r2SCAN with a full core hole gives an O atom (neighbours Ga at 1.84 Å (which has 5 O), Ga at 1.86 Å (4 O), In at 2.15 Å (5 O)) in amorphous indium gallium zinc oxide with an atomic ratio of In:Ga:Zn = 1:2:1 (quenched sample no. 6, free of defects, convolved with a 1 eV broadening function, energies calibrated on the observed peak of ZnO) (remark: such values missed their lab check; a learned potential made the glass) a leading-edge position of the O K-edge XAS at σ<sub>abs</sub> = 0.25 Mb of 532.57 eV, a center of gravity of the O K-edge absorption from 528 to 548 eV of 538.58 eV, a location of the 1st of 3 maxima in the O K-edge absorption cross-section of 534.3 eV, an E<sub>peak</sub> (O K-edge XAS, 2nd of 3 peaks) of 537.4 eV and an O K-edge XANES peak position (peak 3 of 3) of 547.3 eV. PBEsol predicts that the band of the O-H stretch of hydrogen-bonded OH bonded to Hf and Si (one mode per cell) at the reacting site before the step O-HfCl3* + Me2NNH2 → O-HfCl2(NHNMe2)* + HCl (earlier: HfCl4 binds at O-H and loses Cl as HCl) on alpha-cristobalite SiO<sub>2</sub> (101) surface carrying 4.9 × 10¹⁴ single silanols/cm² (computational cell 1.6 nm² in area) (remark: not checked against measurements; rough, from few k-points) has an IR intensity per cell summed over both in-plane directions of 850 km/mol. optB86b-vdW on r2SCAN geometries predicts that vacancy-assisted Rh migration in NbN (P-6m2) (Nb-site species + V_Nb pair, chemical-potential range cut off by elemental precipitation or spontaneous vacancies, stability against other compounds not imposed) (remark: the same calculation in r2SCAN missed its lab check; diffusion in real samples may be far faster) has a Nb-rich activation energy for diffusion via equilibrium vacancies of 5.83 eV and a N-rich activation energy for diffusion via equilibrium vacancies of 3.16 eV. HSE06 gives a Re-on-Mg substitution (ReMg) in ZnMgSe<sub>2</sub> (P-4m2) (atomically ordered alloy) (remark: a charge may not be stable; a further charge may be stable) a highest stable charge state of 3 e.